DFT results

1. NiRhAl2 in I-4m2: HSEsol N(E) within ~0.2 eV of EF 0.307 states/eV per atom, Fermi velocity averaged over the Fermi surface 6.877 10⁵ m/s
2. CoNi₂Ga₃ in P4/mmm, external pressure of 4 GPa: OFR2 N(E) within ~0.2 eV of EF 0.504 states/eV per atom
3. NiSnP in F4̄3m: SOGGA11 N(E) within ~0.2 eV of EF 0.720 states/eV per atom, Fermi velocity averaged over the Fermi surface 4.760 10⁵ m/s
4. Ti2Sn in P63/mmc, at 12 GPa: PBEsol (remark: doubtful: the average over energy may be far from the value at the Fermi level itself, and can even change the other way) N(E) within ~0.2 eV of EF 0.514 states/eV per atom
5. HfNb₂Pt in P4₂/mmc, using the TiNb₂Pt cell parameters: HSE06 N(E) within ~0.2 eV of EF 0.440 states/eV per atom
6. zinc-blende cobalt mononitride, external pressure of 6 GPa: HISS N(E) within ~0.2 eV of EF 0.598 states/eV per atom, Fermi velocity averaged over the Fermi surface 5.796 10⁵ m/s
7. Co4Rh in I4/m, +2% biaxial strain in the (001) plane, other dimensions held: PBEsol N(E) within ~0.2 eV of EF 1.238 states/eV per atom, spin polarization near the Fermi level -65.39 %, maximum atom-resolved spin moment 1.791 μ_B
8. HfRhNiCu in Pmmm: LDA N(E) within ~0.2 eV of EF 0.301 states/eV per atom, Fermi velocity averaged over the Fermi surface 2.871 10⁵ m/s
9. NbRuIrMo in Pmmm, on the lattice of NbRuIrCo: sX-LDA N(E) within ~0.2 eV of EF 0.714 states/eV per atom, Fermi velocity averaged over the Fermi surface 7.576 10⁵ m/s
10. In₂Ga₂SbAs₃ in P3m1: PBEsol N(E) within ~0.2 eV of EF 0.031 states/eV per atom, isotropic shear modulus μ (Hill approximation) 29.21 GPa, polycrystalline Young's modulus (Hill) 74.76 GPa, elastic tensor component C11 97.71 GPa, elastic tensor component C12 40.17 GPa, elastic tensor component C13 28.50 GPa
11. BaSi in Cmcm: PBEsol N(E) within ~0.2 eV of EF 0.362 states/eV per atom
12. Pt2NiZn in Cmmm: HSE12s (remark: doubtful: the cell isn't fully relaxed) N(E) within ~0.2 eV of EF 0.290 states/eV per atom, Fermi velocity averaged over the Fermi surface 7.108 10⁵ m/s
13. Ti₆GaSi in Pm3̄: r2SCAN N(E) within ~0.2 eV of EF 1.313 states/eV per atom
14. AlGeTe₂ in R3̄m, using the InGeTe₂ cell parameters: r2SCAN N(E) within ~0.2 eV of EF 0.379 states/eV per atom, Fermi velocity averaged over the Fermi surface 7.519 10⁵ m/s
15. CeCoGe3 in I4mm, +0.5% uniaxial strain along [100]: r2SCAN-L N(E) within ~0.2 eV of EF 1.280 states/eV per atom
16. TiGe in Pnma, using the ZrGe cell parameters: HSE06 N(E) within ~0.2 eV of EF 0.268 states/eV per atom
17. InVSe2 in P-6m2: r2SCAN N(E) within ~0.2 eV of EF 0.553 states/eV per atom, Fermi velocity averaged over the Fermi surface 3.577 10⁵ m/s
18. SnMoS₄ in Cm, (100) in-plane biaxial strain of +3%: r2SCAN+rVV10 (remark: doubtful: this method may have relaxed the cell to another structure than the given one) N(E) within ~0.2 eV of EF 0.249 states/eV per atom, ΔE vs. the undeformed cell 15.66 meV/atom, average in-plane stress (σxx + σyy)/2 (tensile > 0) 3.572 GPa
19. Cu₂CdSnS₂Te₂ in Fmm2, external pressure of 2 GPa: SG4 N(E) within ~0.2 eV of EF 0.062 states/eV per atom
20. Mg₄IrPdIn₂ in P6̄m2: SG4 N(E) within ~0.2 eV of EF 0.499 states/eV per atom
21. Ta₈Al in I4/mmm: LDA N(E) within ~0.2 eV of EF 1.067 states/eV per atom
22. MnPdCuGe₂ in I4̄m2: r2SCAN N(E) within ~0.2 eV of EF 0.322 states/eV per atom, spin polarization near the Fermi level 3.82 %, maximum atom-resolved spin moment 4.304 μ_B
23. Hf₆TeSe₃ in Amm2, +1.5% (001) biaxial strain, out-of-plane dimension fixed: LDA N(E) within ~0.2 eV of EF 0.387 states/eV per atom
24. Nb₃Pd in Pm3̄n: mBEEF N(E) within ~0.2 eV of EF 1.098 states/eV per atom
25. Ta₃In in P4/mmm, (100) in-plane biaxial strain of -1.2%: MS2 N(E) within ~0.2 eV of EF 0.565 states/eV per atom, Fermi velocity averaged over the Fermi surface 3.615 10⁵ m/s, ΔE vs. the undeformed cell 4.077 meV/atom, average in-plane stress (σxx + σyy)/2 (tensile > 0) -2.747 GPa
26. AgB in I4/mmm: r2SCAN N(E) within ~0.2 eV of EF 0.265 states/eV per atom, Fermi velocity averaged over the Fermi surface 8.776 10⁵ m/s, direction-averaged Drude plasma frequency 6.234 eV, unscreened plasma energy in the basal plane 6.739 eV, c-axis Drude plasma frequency 5.075 eV, (ρλ)_avg over directions 11.43 10⁻¹⁶ Ω m²
27. IrC in P6₃/mmc: r2SCAN N(E) within ~0.2 eV of EF 0.752 states/eV per atom, Fermi velocity averaged over the Fermi surface 3.673 10⁵ m/s
28. TiTaP in Pmmn, using the TiVP cell parameters: PBEsol N(E) within ~0.2 eV of EF 0.471 states/eV per atom, direction-averaged Drude plasma frequency 4.851 eV, (ρλ)_avg over directions 11.61 10⁻¹⁶ Ω m²
29. Ti₃ZnN in Pm3̄m: revTPSS N(E) within ~0.2 eV of EF 0.662 states/eV per atom
30. TiAl3-type VPt₃: HSEsol N(E) within ~0.2 eV of EF 0.544 states/eV per atom, spin polarization near the Fermi level 54.73 %, maximum atom-resolved spin moment 1.761 μ_B; vs observed: VPt3 (phase not stated): ordered moment 1 μB (for V, 1.7 K, atomically ordered)
31. SrZrPd₂ in P4/mmm, (001) in-plane biaxial strain of -0.5%: PBEsol+SOC N(E) within ~0.2 eV of EF 0.668 states/eV per atom, Fermi velocity averaged over the Fermi surface 3.935 10⁵ m/s
32. AuAg2Sn2Sb in R-3m: r2SCAN N(E) within ~0.2 eV of EF 0.483 states/eV per atom, direction-averaged Drude plasma frequency 7.138 eV, unscreened plasma energy in the basal plane 7.957 eV, c-axis Drude plasma frequency 5.124 eV, (ρλ)_avg over directions 9.856 10⁻¹⁶ Ω m², (ρλ)_ab 7.947 10⁻¹⁶ Ω m²